revPBE gives green phase BaTm2CuO5 an enthalpy of formation of -2.6 eV per atom. PBE gives cubic Laves phase LaRu2 an enthalpy of formation of -0.1 eV per atom.